DFT results

Within WC, Ta2MoLi (Fm-3m) (keeping the Ta2MoZn lattice) is found to have a density of states at the Fermi energy of 0.829 states/eV per atom.